Simulation summary

transition-state theory on HSE06-D3(BJ)//r2SCAN+rVV10 gives the reaction SiH2Br2(g) → SiH2Br* + Br* (dissociative adsorption) at neighbouring atoms of two dimers in one row (bare Si and bare Si) on H-terminated Si(001)-(2×1) except at the reaction site (2.36 nm² simulation cell) (remark: r2SCAN+rVV10 missed its lab check on barriers; a barrierless path may exist) a log10 of the reaction rate per free site in s⁻¹ from the gas at 1 Torr and 800 °C of 3.9 and a log10 of the reaction rate per free site in s⁻¹ from the gas at 1 Torr and 1000 °C of 3.5.
transition-state theory on r2SCAN+rVV10 predicts that the reaction SnCl2(g) + H* → SnHCl2* (insertion in a surface bond) at a surface Ge atom on hydrogen-terminated Ge(111) surface (1.25 nm² simulation cell) (remark: not checked against measurements) has a log10 of the reaction rate per free site in s⁻¹ from the gas at 1 Torr and 300 °C of -5.8, a log10 of the reaction rate per free site in s⁻¹ from the gas at 1 Torr and 400 °C of -4.7, a log10 of the reaction rate per free site in s⁻¹ from the gas at 1 Torr and 500 °C of -3.9, a log10(k/s⁻¹) from the adsorbed state at 300 °C of 1.1, a log10(k/s⁻¹) from the adsorbed state at 400 °C of 2.8 and a log10(k/s⁻¹) from the adsorbed state at 500 °C of 4.0.
transition-state theory on RPBE//r2SCAN+rVV10 predicts that the ligand transfer F* + GaCl3 → Cl* + GaFCl2, which hands Cl to a top Si atom (originally bonded to 3 O and 1 F) on (101) surface of α-cristobalite SiO<sub>2</sub> with 4.9 F/nm² (in-plane supercell area: 1.63 nm2) (remark: r2SCAN+rVV10 missed its lab check on barriers; a higher saddle may lie on the way) has a log10 of the reaction rate per free site (s⁻¹) from the gas at 1 Torr and 150 °C of -17.8, a log10 of the reaction rate per free site (s⁻¹) from the gas at 1 Torr and 250 °C of -14.2 and a log10 of the reaction rate per free site (s⁻¹) from the gas at 1 Torr and 350 °C of -11.8.
transition-state theory on r2SCAN+rVV10 gives the reaction N-TaCl4* + N2H4 → N-TaCl3(NHNH2)* + HCl (co-reactant's ligand exchange; following N-H* + TaCl5 → N-TaCl4* + HCl; the grafted Ta is bonded to one N of the surface; one surface proton has also moved) on β-Si3N4(0001) with 6.0 NH2 and 6.0 NH per nm² (1.50 nm² cell) (remark: this method missed its lab check on barriers; a higher saddle may lie on the way; other bonds change too; the products lie above the transition state) a log10 of the reaction rate per free site (s⁻¹) from the gas phase at 1 Torr and 200 °C of -2.4, a log10 of the reaction rate per free site (s⁻¹) from the gas phase at 1 Torr and 300 °C of -1.9, a log10 of the reaction rate per free site (s⁻¹) from the gas phase at 1 Torr and 400 °C of -1.6, a log10(k/s⁻¹) from the adsorbed state at 100 °C of -4.6, a log10(k/s⁻¹) from the adsorbed state at 200 °C of -1.3 and a log10(k/s⁻¹) from the adsorbed state at 300 °C of 0.9.